Calculated properties

interstitial Fe inside the layer in free-standing monolayer 2H-MoS2 was studied in rev-vdW-DF2 (remark: the same atoms are lower as another defect; its spin or shape changed in this method; such values missed their lab check), where its transition level above valence band (+1/0) equals 0.34 eV, its transition level below conduction band (+1/0) equals 1.39 eV and its transition level relative to the vacuum level (+1/0) equals -5.82 eV.

Within HSE, a Li-on-Hf substitution in monoclinic HfO₂ (space group No. 14) (net spin 2 μB at charge +1 and 1 μB at charge 0) (remark: the same atoms are lower as another defect) is found to have a transition level above valence band (+1/0) of 0.61 eV and a transition level below conduction band (+1/0) of 5.11 eV.

Within rev-vdW-DF2, a freestanding GaSe monolayer with two adjacent Se vacancies in the same Se plane (remark: such values missed their lab check) is found to have a transition level above valence band (0/-1) of 1.34 eV, a transition level below conduction band (0/-1) of 0.52 eV, a transition level relative to the vacuum level (0/-1) of -4.68 eV, a transition level above valence band (-1/-2) of 2.13 eV, a transition level below conduction band (-1/-2) of -0.26 eV and a transition level relative to the vacuum level (-1/-2) of -3.89 eV.

substrate-free 1L 2H-MoTe₂ containing an intralayer Li interstitial was studied in rev-vdW-DF2 (remark: such values missed their lab check), where its transition level above valence band (-1/-2) equals 1.55 eV, its transition level below conduction band (-1/-2) equals -0.44 eV and its transition level relative to the vacuum level (-1/-2) equals -3.53 eV.

A Pb-on-Ga substitution in beta-Ga₂O₃ (in its lowest form at each charge) was studied in DD-r2SCAN (remark: not checked against measurements), where its transition level above valence band (+1/-1) equals 4.21 eV, its pressure coefficient of the transition level's height above the valence band (+1/-1) equals 28 meV/GPa and its pressure coefficient of the transition level's depth below the conduction band (+1/-1) equals 16 meV/GPa.

Within r²SCAN, a Si monovacancy next to a F-on-C substitution in 4H-SiC (on the hexagonal site of Si and the quasi-cubic site of C, net spin 2 μB at charge +1 and 1 μB at charge 0, in a metastable form at charge 0) (remark: this method missed its lab check) is found to have a transition level above valence band (+1/0) of 1.39 eV and a transition level below conduction band (+1/0) of 1.22 eV.

an interstitial Ru in organosilicate glass (SiCOH) with a methyl-to-Si ratio of 1 (mean over cells' lowest sites) was studied in DD-PBE0 on r2SCAN geometries (remark: not checked against measurements; the glass is a bond-switching model), where its transition level above valence band (0/-1) equals 6.83 eV.

Within dielectric-dependent range-separated hybrid r2SCAN, the Cu adatom defect in free-standing monolayer WS₂ (2H phase) (remark: such values missed their lab check) is found to have a transition level above valence band (+1/0) of 1.78 eV, a transition level below conduction band (+1/0) of 1.15 eV and a transition level relative to the vacuum level (+1/0) of -4.65 eV.

a nearest-neighbor N_Se–N_Se pair on opposite sides of a free-standing 2H-WSe₂ monolayer was studied in dielectric-dependent range-separated hybrid r2SCAN (remark: such values missed their lab check), where its transition level above valence band (0/-1) equals 1.46 eV, its transition level below conduction band (0/-1) equals 1.12 eV, its transition level relative to the vacuum level (0/-1) equals -4.31 eV, its transition level above valence band (-1/-2) equals 1.96 eV, its transition level below conduction band (-1/-2) equals 0.62 eV and its transition level relative to the vacuum level (-1/-2) equals -3.81 eV.

Within r²SCAN, Sc on Si's site in α-quartz SiO2 (space group P3221) (net spin 1 μB at charge 0 and 0 μB at charge -1) (remark: this method missed its lab check) is found to have a transition level above valence band (0/-1) of 0.86 eV and a transition level below conduction band (0/-1) of 5.74 eV.

Within dielectric-dependent range-separated hybrid r2SCAN, chromium adatom on free-standing monolayer hexagonal BN (remark: the electrons may not be bound; such values missed their lab check) is found to have a transition level above valence band (0/-1) of 7.08 eV and a transition level relative to the vacuum level (0/-1) of -0.77 eV.

Within HSE, a N interstitial in α-GaN (net spin 2 μB at charge +1 and 1 μB at charge 0) is found to have a transition level above valence band (+1/0) of 2.00 eV and a transition level below conduction band (+1/0) of 1.21 eV.

Within r2SCAN with HSE06 band edges, a Sb-on-Ti substitution in tetragonal PbTiO₃ (remark: the host's gap is unsure; this method missed its lab check) is found to have a transition level above valence band (+1/-1) of 2.33 eV and a transition level below conduction band (+1/-1) of 0.72 eV.

Within r2SCAN with HSE06 band edges, interstitial Ni in Cu₂O (space group No. 224) (remark: a lower state may be missing; spin-orbit coupling matters here, and is left out; less sure for a partly filled d or f shell) is found to have a transition level above valence band (+1/0) of 0.91 eV and a transition level below conduction band (+1/0) of 1.12 eV.

Within DD-RSH-CAM, a Sn-on-Li substitution in ferroelectric LiTaO₃ (space group No. 161) is found to have a transition level above valence band (+3/+1) of 4.93 eV and a transition level below conduction band (+3/+1) of 1.69 eV.

O interstitial in low-density amorphous InGaZnO₄ (5.24 g/cm³) (at a site where it rests at charge 0 as a peroxide ion, with O bonded to Ga at 1.91 Å, Ga at 1.95 Å, and O bonded to In at 2.17 Å) was studied in HSE06 (relaxed in HSE06) (remark: a learned potential made the glass; not checked against measurements, and a related check on crystals missed; one site in one model), where its transition level above valence band (0/-2) equals 1.64 eV.